Simulation summary

When Li2AlBS4 (I-4) (temperature: 300) is calculated with r²SCAN, the max. principal κL (300 K, BTE, r2SCAN) is 16.58 W/(m·K), the average lattice thermal conductivity κL at 300 K without isotope scattering (Boltzmann transport equation, r2SCAN) is 15.32 W/(m·K), the fractional four-phonon contribution to the inverse lifetime of heat-carrying phonons at 300 K from Boltzmann transport theory at the r2SCAN level is 7.7 %, the r2SCAN BTE mean free path Λ50 at 50% thermal conductivity accumulation at 300 K is 80.9 nm, the BTE-calculated LTC along the a axis at 300 K using r2SCAN is 14.24 W/(m·K) and the BTE-calculated b-direction phonon thermal conductivity κph at 300 K in r2SCAN is 14.24 W/(m·K).